First-principles data

At the r²SCAN+rVV10 level, CsRbPdP₂ (Cmcm, #63) shows a formation energy from the elements of -0.63 eV atom⁻¹. At the DFT-r2SCAN level, Li₃Al₂Nb₃O₁₂ (R3̄, #148) shows a formation energy from the elements of -2.87 eV atom⁻¹. At the DFT-r2SCAN level, cubic ZnS shows a formation energy from the elements of -0.98 eV atom⁻¹. In experiments on it, the formation enthalpy is -202.9 kJ/mol (sphalerite, 298 K). According to r²SCAN+rVV10, K2SiTe4 (P-1) has a formation energy from the elements of -0.67 eV atom⁻¹. At the DFT-r2SCAN level, MoGaB (Cmcm) shows a formation energy from the elements of -0.32 eV atom⁻¹. According to r²SCAN+rVV10, Cs₂PbGeBr₆ (Fm3̄m, #225) has a formation energy from the elements of -1.34 eV atom⁻¹. At the DFT-r2SCAN level, RbLaS₂ (R3̄m, #166) shows a formation energy from the elements of -2.18 eV atom⁻¹. At the DFT-r2SCAN level, Zr₄Te₃S (P6̄m2, #187) shows a formation energy from the elements of -1.19 eV atom⁻¹.